S incorporated on the O sublattice (next to 2 Ta) in TaFeBa2O6 (space group No. 123) (1 in 24) was studied in AM05 (remark: not the ground state; doubtful), where its net spin magnetisation per cell equals 16.87 Bohr magnetons.
Within DFT (r2SCAN), Cd incorporated on the La sublattice in TaLaBa2O6 (space group No. 148) (1 in 4) (remark: doubtful) is found to have a net spin magnetisation per cell of 1 Bohr magnetons.
Fe incorporated on the Cr sublattice (site 2 of 2) in SnCr2MnO6 (space group No. 146) (1 in 8) was studied in WC, where its net spin magnetisation per cell equals 6 Bohr magnetons and its largest on-site spin moment equals 4.331 Bohr magnetons.
Within DFT-PBEsol, a neutral missing Zn atom (site 2 of 2) in Zn2MgO3 (space group No. 164) (48-atom cell) is found to have a net spin magnetisation per cell of 1.906 Bohr magnetons and a largest on-site spin moment of 0.168 Bohr magnetons.
Within DFT (r2SCAN), neutral P on the Li site in beta-FeLiPO4 (28-atom cell) is found to have a net spin magnetisation per cell of 16 Bohr magnetons and a largest on-site spin moment of 3.588 Bohr magnetons.
Ta substituting for Zr in Hf2ZrS2Se4 (space group P-3m1) (1 in 4) was studied in HLE17 (remark: doubtful), where its net spin magnetisation per cell equals 1 Bohr magnetons and its largest on-site spin moment equals 0.586 Bohr magnetons.
Within PBEsol+U, Al substituting for V in Ba3V2O8 (space group R-3m) (1 in 4) is found to have a net spin magnetisation per cell of 2 Bohr magnetons and a largest on-site spin moment of 0.632 Bohr magnetons.
Within mBEEF, a neutral missing Zn atom (site 3 of 8) in Zn8S5SeTe2 (space group No. 156) (48-atom cell) (remark: doubtful) is found to have a net spin magnetisation per cell of 0.250 Bohr magnetons and a largest on-site spin moment of 0.151 Bohr magnetons.
A neutral Ga vacancy (next to 3 As and 1 P) in Ga3AlPAs3 (space group P3m1) (32-atom cell) was studied in DFT-PBEsol (remark: doubtful: the moment doesn't fit the electron count, so bands are partly filled on this k-mesh), where its net spin magnetisation per cell equals 0.886 Bohr magnetons and its largest on-site spin moment equals 0.241 Bohr magnetons.
Within Hartree-Fock, N incorporated on the O sublattice (3-fold site) in weberite-type Na2Te2O7 (1 in 28) is found to have a net spin magnetisation per cell of 1 Bohr magnetons and a largest on-site spin moment of 0.719 Bohr magnetons.
Within PBEsol+SOC, Hf incorporated on the Mg sublattice in double perovskite La2MgGeO6 (1 in 4) (remark: doubtful: the moment doesn't fit the electron count, so bands are partly filled on this k-mesh) is found to have a net spin magnetisation per cell of 1.719 Bohr magnetons, a largest on-site spin moment of 0.547 Bohr magnetons and a largest orbital moment magnitude on any atom of 0.060 Bohr magnetons.
Within BLYP, Re incorporated on the Mg sublattice in zinc-blende MgSe (1 in 27) is found to have a net spin magnetisation per cell of 0.998 Bohr magnetons and a largest on-site spin moment of 0.570 Bohr magnetons.